DFT results

According to DFT-PBEsol, a (110)-oriented TaHfB2 surface (space group P4/mmm, #123) (4.7 Å film) has an electron work function of 4.90 eV.
At the DFT-PBEsol level, a (100)-oriented TaTe4 surface (space group P4/mcc, #124) (6.6 Å film) shows an electron work function of 4.59 eV.
According to DFT-PBE, a (110)-oriented MoW2 surface (space group Cmme, #67) (6.4 Å film) has an electron work function of 4.29 eV.
According to DFT (r2SCAN), a (100)-oriented Ga3Ta2 surface (space group P4/m, #83) (22.1 Å film) has an electron work function of 3.97 eV.